{"compound": "extra Ni atom in fluorosilicate glass (SiOF) with 7% F", "system": "charge state +1, averaged over cells", "method": "r2SCAN+rVV10 on r2SCAN geometries", "remark": "not checked against measurements; the glass is a bond-switching model", "activation barrier for moving 10 Å from the ground-state site [eV]": 0.76}